DFT results

The initial uptake of MoO2Br2 after the inhibitor bis(dimethylamino)dimethylsilane (100 Pa; a layer with a one-molecule gap in each cell wherever it stays) on bare Mo(110) versus amorphous SiO2 with 4.1 OH per nm² (precursor at 10 Pa) was studied in transition-state theory on rev-vdW-DF2//r2SCAN+rVV10 (no better than guessing on published processes) (remark: this method missed its lab check on sticking probabilities; first steps on ideal surfaces, not a film's selectivity; one patch of a glass that a learned potential made; the slab has a lower form; this approach missed its lab check on selectivity; uptake on Mo(110) is rough), where its log10(R_Mo(110)/R_SiO<sub>2</sub>) for uptake at 250 °C equals 6.5.